DFT results

## GaTiY2N (P4/mmm)
DFT (r2SCAN) results
absorption cross section per unit volume of a small sphere in water from 400 to 700 nm: 15 μm²/μm³
absorption cross section per unit volume of a small sphere in water from 700 to 1350 nm: 4.1 μm²/μm³

## Al3TiZr2 (P63/mmc)
DFT (r2SCAN) results
absorption cross section per unit volume of a small sphere in water from 400 to 700 nm: 14 μm²/μm³
absorption cross section per unit volume of a small sphere in water from 700 to 1350 nm: 4.4 μm²/μm³

## RhCoZrMg (P4mm)
DFT (r2SCAN) results
absorption cross section per unit volume of a small sphere in water from 400 to 700 nm: 15 μm²/μm³
absorption cross section per unit volume of a small sphere in water from 700 to 1350 nm: 5.3 μm²/μm³

## Au5Ni2La5 (C2/m)
DFT (r2SCAN) results
absorption cross section per unit volume of a small sphere in water from 400 to 700 nm: 23 μm²/μm³
absorption cross section per unit volume of a small sphere in water from 700 to 1350 nm: 5.6 μm²/μm³

## AlZr2Si3 (Amm2)
DFT (r2SCAN) results
absorption cross section per unit volume of a small sphere in water from 400 to 700 nm: 9.6 μm²/μm³
absorption cross section per unit volume of a small sphere in water from 700 to 1350 nm: 4.9 μm²/μm³

## Sc2CoCu (Fm-3m)
DFT (r2SCAN) results
absorption cross section per unit volume of a small sphere in water from 400 to 700 nm: 21 μm²/μm³
absorption cross section per unit volume of a small sphere in water from 700 to 1350 nm: 7.1 μm²/μm³

## NiFe2Mo (P4/mmm)
DFT (r2SCAN) results
absorption cross section per unit volume of a small sphere in water from 400 to 700 nm: 7.2 μm²/μm³
absorption cross section per unit volume of a small sphere in water from 700 to 1350 nm: 2.6 μm²/μm³

## La8Ga2Al (C2/m)
DFT (r2SCAN) results
absorption cross section per unit volume of a small sphere in water from 400 to 700 nm: 15 μm²/μm³
absorption cross section per unit volume of a small sphere in water from 700 to 1350 nm: 3.8 μm²/μm³

## Pt2Rh5Mo (Pbam)
DFT (r2SCAN) results
absorption cross section per unit volume of a small sphere in water from 400 to 700 nm: 6.5 μm²/μm³
absorption cross section per unit volume of a small sphere in water from 700 to 1350 nm: 1.8 μm²/μm³

## Cu2Sr2AsP (P-6m2)
DFT (r2SCAN) results
absorption cross section per unit volume of a small sphere in water from 400 to 700 nm: 9.9 μm²/μm³
absorption cross section per unit volume of a small sphere in water from 700 to 1350 nm: 0.31 μm²/μm³

## Y3Mg3Ag2Zn (P-62m)
DFT (r2SCAN) results
absorption cross section per unit volume of a small sphere in water from 400 to 700 nm: 23 μm²/μm³
absorption cross section per unit volume of a small sphere in water from 700 to 1350 nm: 5.1 μm²/μm³

## Pd6MgY (P4/mmm)
DFT (r2SCAN) results
absorption cross section per unit volume of a small sphere in water from 400 to 700 nm: 13 μm²/μm³
absorption cross section per unit volume of a small sphere in water from 700 to 1350 nm: 7.4 μm²/μm³

## AlBaF6 (R-3m)
DFT (r2SCAN) results
absorption cross section per unit volume of a small sphere in water from 400 to 700 nm: 2.4 μm²/μm³
absorption cross section per unit volume of a small sphere in water from 700 to 1350 nm: 14 μm²/μm³

## Ni6Hf2Ge (P-3m1)
DFT (r2SCAN) results
absorption cross section per unit volume of a small sphere in water from 400 to 700 nm: 16 μm²/μm³
absorption cross section per unit volume of a small sphere in water from 700 to 1350 nm: 4.1 μm²/μm³

## CuPt6W (P4/mmm)
DFT (r2SCAN) results
absorption cross section per unit volume of a small sphere in water from 400 to 700 nm: 8.4 μm²/μm³
absorption cross section per unit volume of a small sphere in water from 700 to 1350 nm: 2.5 μm²/μm³

## ZnCu11Y (C2/m)
DFT (r2SCAN) results
absorption cross section per unit volume of a small sphere in water from 400 to 700 nm: 20 μm²/μm³
absorption cross section per unit volume of a small sphere in water from 700 to 1350 nm: 2.5 μm²/μm³

## Pd2SrSi2 (I4/mmm)
DFT (r2SCAN) results
absorption cross section per unit volume of a small sphere in water from 400 to 700 nm: 34 μm²/μm³
absorption cross section per unit volume of a small sphere in water from 700 to 1350 nm: 6.3 μm²/μm³

## ZrScY2Sb4 (P2/m)
r2SCAN+rVV10 results
absorption cross section per unit volume of a small sphere in water from 400 to 700 nm: 13 μm²/μm³
absorption cross section per unit volume of a small sphere in water from 700 to 1350 nm: 6.2 μm²/μm³

## Nb2Pd9Au (P4/mmm)
DFT (r2SCAN) results
absorption cross section per unit volume of a small sphere in water from 400 to 700 nm: 8.7 μm²/μm³
absorption cross section per unit volume of a small sphere in water from 700 to 1350 nm: 2.3 μm²/μm³

## Ga2Zn4Y (Cmmm)
DFT (r2SCAN) results
absorption cross section per unit volume of a small sphere in water from 400 to 700 nm: 11 μm²/μm³
absorption cross section per unit volume of a small sphere in water from 700 to 1350 nm: 4.9 μm²/μm³

## Mg9La2Ba (R-3m)
DFT (r2SCAN) results
absorption cross section per unit volume of a small sphere in water from 400 to 700 nm: 20 μm²/μm³
absorption cross section per unit volume of a small sphere in water from 700 to 1350 nm: 5.3 μm²/μm³

## InPtMg2 (P63/mmc)
DFT (r2SCAN) results
absorption cross section per unit volume of a small sphere in water from 400 to 700 nm: 20 μm²/μm³
absorption cross section per unit volume of a small sphere in water from 700 to 1350 nm: 6.9 μm²/μm³

## Mo2Nb2Ti5 (C2/m)
DFT (r2SCAN) results
absorption cross section per unit volume of a small sphere in water from 400 to 700 nm: 12 μm²/μm³
absorption cross section per unit volume of a small sphere in water from 700 to 1350 nm: 4.1 μm²/μm³

## Cu4CaAs2 (R-3m)
DFT (r2SCAN) results
absorption cross section per unit volume of a small sphere in water from 400 to 700 nm: 14 μm²/μm³
absorption cross section per unit volume of a small sphere in water from 700 to 1350 nm: 2.6 μm²/μm³